akimotoite (MgO$_3$Si) [R-3], iridium dopant on a magnesium site (IrMg), site fraction 1/14 by BLYP -> M$_{tot}$ per cell 1 Bohr magnetons
Ba$_{10}$Br$_2$O$_{13}$Sr$_5$ [P1], distant dopant pair by r²SCAN+SOC (remark: doubtful: it includes the strain energy of another functional's geometry) -> pair interaction energy (negative = attractive) 0.166 eV
Ag2GeS3 [Cmc21], Br substituting for S (next to 1 Ge), 1 in 24 by AM05 (remark: doubtful: a missing or small moment may come from starting with too little spin, or none) -> computed electronic gap between occupied and empty levels 0.000 eV
TiS3 [P21/m], Al substituting for Ti, 1 in 8 by HSE06+D3(BJ) -> ΔE$_{sub}$ 3.18 eV
AgFr$_3$K$_2$Sb$_2$ [R-3m], neutral antimony antisite on the silver site (SbAg), 32 atoms/cell by r²SCAN -> average outward relaxation of the first-neighbor shell around the defect 0.299 Å, max. displacement of host atoms 0.299 Å
F$_6$PdRb$_2$ [Fm-3m], (111) face, 4.9 Å thick film by rev-vdW-DF2 (remark: doubtful: it includes the strain energy of another functional's geometry) -> surface energy per unit area 0.18 J m-2
CuSbSe [P2$_1$3] by r²SCAN -> B$_0$ 72 GPa
A15 NiV$_3$ by GGA-PBEsol -> atomic volume 12.2 Å³/atom
HgMgSe$_2$ [I-42d], (110) face, 10.6 Å thick film by r²SCAN -> electron affinity (EA) 4.27 eV
Mo$_2$S$_8$TaW [Pm] by GFN1-xTB (tight binding) -> N(E) within ~0.4 eV of E$_F$ 0.364 states/eV per atom
AlCuPt$_2$ [Pmmm], neutral vacancy on the aluminum sublattice (VAl), 32 atoms/cell by r²SCAN -> N(E) within ~0.4 eV of E$_F$ 0.299 states/eV per atom
S$_5$Se$_2$TeZn$_8$ [P3m1], neutral tellurium antisite on the zinc site (TeZn) (site 5 of 8), 48 atoms/cell by r²SCAN -> M$_{tot}$ per cell 0.003 Bohr magnetons, largest atomic spin magnetic moment 0.000 Bohr magnetons
O$_4$SiSr$_2$ [I4/mmm] by GGA-PBEsol (remark: doubtful) -> m$_h$* (harmonic average over directions) 1.146 m₀
Li$_3$O$_4$Sb [P2/c] by HSE -> computed bandgap energy 5.17 eV
Al$_2$Ir [P-62m], (10-10) face, 6.1 Å thick film by HISS (remark: doubtful: it includes the strain energy of another functional's geometry) -> surface energy per unit area 2.11 J m-2
MoV$_6$ [R-3] by GGA-PBEsol -> softest optical mode frequency at q = 0 (negative if unstable) 160.9 1/cm